hydroxylated α-Al2O3(0001) (15.3 bridging OH/nm²), band of the Al-O stretch of OH bonded to two Al and Hf (mixed with the skeletal bend at Al bonded to six O; motion of the slab's own bonds; one mode per cell) at the reacting site after the step O-H* + HfI4 → O-HfI3* + HI, 1.4 nm² cell by r2SCAN+rVV10 (remark: the product may have lower forms) => mean length of the bonds involved in the stretch 1.861 Å, Cartesian interatomic force constant along the bond 6.8 eV/Å²
bare AlN(10-10), band of the symmetric C-H stretch of CH3 bonded to N (2 modes per cell) at the reacting site after the step SiMe3(NMe2) → SiMe3* + NMe2*, 0.9 nm² cell by rev-vdW-DF2 (remark: the product may have lower forms) => mean length of the bonds involved in the stretch 1.112 Å
β-Si3N4(0001) functionalized with NH2 at 6.0/nm² and NH at 6.0/nm², band of the Si-N stretch of NH2 bonded to Si (mixed with the motion of the slab's own bonds; 3 modes per cell) at the reacting site before the step N-H* + MoCl5 → N-MoCl4* + HCl, 1.5 nm² cell by rev-vdW-DF2 => mean length of the bonds involved in the stretch 1.741 Å
Si(001)-2×1 with adsorbed H on all spectator sites, band of the antisymmetric Ge-H stretch of GeH3 bonded to Ge (mixed with the antisymmetric Ge-H stretch of GeH3 bonded to Si; 2 modes per cell) at the reacting site after the step Ge2H6(g) → GeH3* + GeH3* (at neighbouring atoms of two dimers in one row (bare Si and bare Ge)), 2.4 nm² cell by PBEsol (remark: the product may have lower forms) => mean length of the bonds involved in the stretch 1.537 Å
amorphous SiO2 surface with 4.1 OH groups per nm², band of the O-H stretch of OH bonded to Si (2 modes per cell) at the reacting site before the step O-H* + SiCl4 → O-SiCl3* + HCl, 1.5 nm² cell by rev-vdW-DF2 (remark: one small patch, and a learned potential made the glass) => mean length of the bonds involved in the stretch 0.970 Å
(-111) facet of monoclinic HfO2 hydroxylated to 2.3 terminal and 2.3 bridging OH sites per nm², band of the Si-O stretch of O bonded to two Hf and Si (mixed with the skeletal bend at Si bonded to three C and O; one mode per cell) at the reacting site after the step O-H* + SiMe3(NMe2) → O-SiMe3* + HNMe2, 1.3 nm² cell by r2SCAN+rVV10 (remark: the product may have lower forms) => mean length of the bonds involved in the stretch 1.657 Å, Cartesian interatomic force constant along the bond 21.2 eV/Å², participation of the named motion in the band 61 %